First-principles data

Hg3 S4 Sn1 in Cmmm / PBEsol / ρ_calc: 8.470 g/cc / average distance from each atom to its closest neighbor: 2.735 Å / lattice parameter a: 7.766 Å / lattice parameter b: 11.00 Å / lattice constant c: 3.897 Å / average bond length from Hg to its 6 closest atoms: 2.760 Å
Ba2WTeO8 in I-4 / MACE-MPA-0 (machine-learned potential) / isotropic aggregate VS: 2.095 km/s / Debye temperature derived from elastic moduli: 267.6 K
HfTa2C3 in P2/m / PET-OMat-S (machine-learned potential) / bulk modulus B: 285 GPa
InSe in R3m, sheet, 2 layers / PBE+D3(BJ) / VBM depth below vacuum: 5.6 eV
α-tantalum, neutral interstitial hydrogen atom, supercell size: 32 atoms / PBEsol / DOS within ~0.4 eV of EF: 1.210 states/eV per atom
zinc blende hafnium carbide (110) surface in F-43m, 7.1 Å thick layer / HSE06@PBE / theoretical band-gap energy: 1.0 eV
GeSiC in P3m1, (11-20) surface, 5.0 Å film / PBEsol / work function: 4.9 eV
Ge6 S1 Se6 Sn2 Te1 in Cm / r²SCAN (remark: doubtful: it includes the strain energy of another functional's geometry) / E_f: -0.2 eV/atom
Be1 O2 Zn1 (11-20) surface in P3m1, 8.9 Å thick layer / optB86b-vdW / VBM depth below vacuum: 6.2 eV
CdS (cadmium sulfide), (11-20)-oriented film, thickness ≈ 8 Å / HSE03 / theoretical band-gap energy: 2.7 eV
WTe2 (tungsten ditelluride), neutral tungsten-on-tellurium antisite in a sheet, supercell size: 36 atoms / PBE / work function: 3.9 eV
HfMoAs2 in Imm2, neutral O interstitial, 36-atom cell / PBEsol / DOS within ~0.4 eV of EF: 0.281 states/eV per atom
NiAs-type MgTe in P63/mmc, (10-10) surface, 7.2 Å film / r²SCAN / VBM depth below vacuum: 5.9 eV
Mo1 S1 Se1, phosphorus substitutional on sulfur in a sheet, 8.33% P substitution / PBE (remark: doubtful) / electron affinity χ: 5.5 eV
Tl2O (thallium(I) oxide) in R-3m, ultrathin sheet, thickness of 3 layers / r²SCAN+D3(BJ) / average distance from each atom to its closest neighbor: 2.533 Å / out-of-plane distance between the outermost atoms: 15.93 Å / average layer spacing d_avg: 6.444 Å
Ge1 Hf2 N8 Si3 in Pm / PET-MAD-S 1.6+D3(BJ) (machine-learned potential) / maximum phonon frequency at Γ (simulation cell): 1029 cm^-1